Computed values

KAlS2 in R-3m, No. 166 was studied in SOGGA, where its θD from the mean sound velocity equals 446.7 K.
Within DFT-PBEsol, TaNbWCu in P4mm, No. 99 is found to have a θD from the mean sound velocity of 302.0 K.
La3Cd2Sn2 in Immm, No. 71 was studied in MACE-MPA-0 (machine-learned potential), where its θD from the mean sound velocity equals 186.0 K.
CaMgSe2 in R-3m, No. 166 was studied in DFT-PBEsol, where its θD from the mean sound velocity equals 347.4 K.
LiSc2TaO6 in R3 was studied in WC, where its θD from the mean sound velocity equals 503.1 K.
InGaBP3 in Cm, No. 8 was studied in PET-MAD-S 1.6 (machine-learned potential), where its θD from the mean sound velocity equals 460.7 K.
InAl2PAs2 in Immm was studied in DFT-HSE06, where its θD from the mean sound velocity equals 374.6 K.
ordered NaCd0.5Zn1.5Al0.5Ga0.5O4 in P1, No. 1 was studied in DFT-r2SCAN, where its θD from the mean sound velocity equals 402.1 K.
Ca2MgRh2 in Immm, No. 71 was studied in DFT-PBEsol, where its θD from the mean sound velocity equals 297.9 K.
Within DFT-PBEsol, La3AsO6 in R-3, No. 148 is found to have a θD from the mean sound velocity of 335.8 K.
When Nb0.25Ta0.75 (alloy, Im-3m) is measured, the Debye temperature is 260 K. ordered Nb0.25Ta0.75 in P4/mmm, No. 123 was studied in DFT (LDA), where its θD from the mean sound velocity equals 258.9 K.
Within DFT-PBEsol, Cd4SSe2Te in P-4m2 is found to have a θD from the mean sound velocity of 183.3 K.
ordered Mg0.25Hg0.25Zn0.5S in P-4m2, No. 115 was studied in DFT-PBEsol, where its θD from the mean sound velocity equals 270.6 K.
ordered Mg0.5Cd0.5As2 in P2221, No. 17 (m/n superlattice, m = 2, n = 2) was studied in DFT-PBEsol, where its θD from the mean sound velocity equals 216.7 K.
Within DFT-PBEsol, ordered Hf0.5Zr0.5TaN2 in Pmm2, No. 25 is found to have a θD from the mean sound velocity of 548.2 K.
Sc2SeO in R-3m, No. 166 was studied in DFT-PBEsol, where its θD from the mean sound velocity equals 529.1 K.